Computed values

Compound & Space group & Theory & Energy relative to the P-42c structure [meV/atom] \\
\hline
AlPS4 & P222 & PBE+D3(BJ) & 21.72 \\